Simulation summary

Calculations on Mg6SbPN2 in I-42m, no. 121 with r²SCAN, of the electrons alone, at long wavelengths yield a refractive index of 2.979 and a birefringence of 0.008.
Calculations on Na2ScIO6 in R-3, no. 148 with r²SCAN, of the electrons alone, at long wavelengths yield a refractive index of 1.903 and a birefringence of 0.009.
With r²SCAN, of the electrons alone, at long wavelengths, we obtain for BaAl2Si2O8 in P21/c a refractive index of 1.587 and a birefringence of 0.015. In the lab, it shows a refractive index of 1.5824 (paracelsian, at 589 nm). In the lab, BaAl2Si2O8 (celsian, C2/c) shows a size of the birefringence of 0.01 (at 589 nm).
Calculations on Li2Si6O13 in Cc, no. 9 with r²SCAN, of the electrons alone, at long wavelengths yield a refractive index of 1.489.